Simulation summary

formula & space group & case & functional & remark & result \\
\hline
Sc$_6$OsTe$_2$ & P$\bar{6}$2m & I$_{\mathrm{Te}}$ defect, 1 in 6 & r²SCAN & - & density of states within about 0.4 eV of the Fermi level 0.846 states/eV per atom \\
Sc$_{10}$Ga$_3$Bi$_3$ & P$\bar{6}$2m & V$_{\mathrm{Bi}}$ (q = 0) defect, 32-atom cell & HSE06 & - & density of states within about 0.4 eV of the Fermi level 0.544 states/eV per atom \\
rock salt hafnium carbide & Fm$\bar{3}$m & - & GAM & - & density of states within about 0.4 eV of the Fermi level 0.149 states/eV per atom \\
SrRuIrGa$_2$ & I$\bar{4}$m2 & Ru$_{\mathrm{Ir}}$ (q = 0) defect, 25-atom cell & HISS & - & density of states within about 0.4 eV of the Fermi level 0.590 states/eV per atom \\
Y6FeSb2 & P-62m & - & MS-B86bl & - & density of states within about 0.4 eV of the Fermi level 0.940 states/eV per atom; spin polarisation near the Fermi level 11.07 %; largest spin moment on one atom 2.057 μB \\
Ba2ScZrO6 & Fm-3m & C substituting for O, 1 in 18 & HSE06 & - & density of states within about 0.4 eV of the Fermi level 0.063 states/eV per atom \\
CaNi3Si2 & P6/mmm & - & AM05 & - & density of states within about 0.4 eV of the Fermi level 0.559 states/eV per atom \\
MnFe2Co2 & P3m1 & Ga substituting for Fe (next to 9 Fe and 3 Mn), 25% Ga & PBEsol & doubtful & density of states within about 0.4 eV of the Fermi level 1.239 states/eV per atom; spin polarisation near the Fermi level -1.13 %; net spin moment of the cell 6.856 μB; largest spin moment on one atom 1.998 μB \\
Sb$_8$Se$_3$ & C2/m & S$_{\mathrm{Se}}$ defect (3-fold site), 1 in 9 & MS-PBEl & - & density of states within about 0.4 eV of the Fermi level 0.172 states/eV per atom \\
Ti$_2$TaMn & P4/mmm & Zr$_{\mathrm{Ti}}$ defect, 1 in 16 & r2SCAN+SOC & - & density of states within about 0.4 eV of the Fermi level 0.955 states/eV per atom \\
ordered Sn$_{0.4}$Ge$_{0.6}$ & Cm & Sn$_{\mathrm{Ge}}$ (q = 0) defect (site 2 of 6), 30-atom cell & HISS & - & density of states within about 0.4 eV of the Fermi level 0.030 states/eV per atom \\
Y$_8$GaSe$_4$S$_3$ & R$\bar{3}$m & Cl$_{\mathrm{Se}}$ defect (site 2 of 2), 1 in 8 & r²SCAN & - & density of states within about 0.4 eV of the Fermi level 0.350 states/eV per atom \\